Calculated properties

We ran HSE06 hybrid DFT on tungsten trioxide (Pbcn) (+2.4% uniaxial strain along [001]) and found that its longest distance from W to its first shell of neighbours is 2.138 Å.